## wurtzite GaN in P63mc, Si on Ga's site next to a vacancy of Ga, charge +1, spin 3/2, about C1 symmetry, nucleus: Ga with 4 N at 1.93 to 1.94 Å, 3.89 Å from the atom with the most spin, mean of 2 alike
r2SCAN on HSE06 geometries results
remark: a state with opposed spins is lower; the ground state is unsure
⁶⁹Ga nuclear quadrupole coupling eQV_zz/h: 10.5 MHz
N↑ − N↓ in the atom's Voronoi cell: -0.006 electrons

## β-gallia in C2/m, substitutional Mg impurity at the Ga site, charge +1, spin 1, on the Ga site with 6 O at a mean 2.00 Å, about C1 symmetry, nucleus: Ga with 4 O at 1.82 to 1.90 Å, 4.3 Å from the atom with the most spin, mean of 2 alike
PBEsol on HSE06 geometries results
remark: the sign means little, as η is near 1
⁶⁹Ga nuclear quadrupole coupling eQV_zz/h: 23.4 MHz

## indium gallium zinc oxide (InGaZnO4) in P2/m, complex of interstitial F and a substitutional Al impurity at the Ga site, Ga and Zn ordered in rows, charge 0, spin 1/2, about C1 symmetry, nucleus: Ga with 5 O at 1.87 to 2.14 Å, 3.44 Å from the atom with the most spin
r2SCAN on HSE06 geometries results
⁶⁹Ga nuclear quadrupole coupling eQV_zz/h: 6.23 MHz
N↑ − N↓ in the atom's Voronoi cell: -0.001 electrons